When Y5Ru2 in C2/c is calculated with r²SCAN, the volume is 26.1 Å³/atom.
We ran isotropic Eliashberg theory in PBEsol on Ti3N2H2 in R-3m and found that its isotropic Eliashberg T_c is 0.4 K.
When TmOCl in R-3m is calculated with vdW-DF-cx (remark: 4f levels left out), the computed band gap is 4.48 eV.
We ran r²SCAN on thallium bismuth sulfide in R3m and found that its largest principal effective mass of holes is 0.32 m_0, its DOS effective mass m_d* for holes is 0.28 m_0, its splitting between the top two valence bands at the VBM is 1.62 eV, its minimum VB1–VB2 splitting over states near the VBM is 1.51 eV and its highest conduction- or valence-band effective mass m* in any direction is 0.32 m_0.